Calculated properties

ZrNbNiSi2(001) [C2/m, monoclinic] (film thickness 8.2 Å) was studied in r²SCAN, where its density of states N(E) averaged over approximately EF ± 0.2 eV equals 0.464 states/eV per atom.
Within r²SCAN+rVV10, CaNi4Sn6(001) [I-42m, tetragonal] (film thickness 14.0 Å) is found to have a density of states N(E) averaged over approximately EF ± 0.2 eV of 0.430 states/eV per atom.
Within rev-vdW-DF2, Ti2Se(110) [C2/m, monoclinic] (film thickness 9.8 Å) is found to have a density of states N(E) averaged over approximately EF ± 0.2 eV of 1.057 states/eV per atom.
BaIr4Si4(001) [I4/m, tetragonal] (film thickness 6.1 Å) was studied in GGA-PBEsol, where its density of states N(E) averaged over approximately EF ± 0.2 eV equals 0.642 states/eV per atom.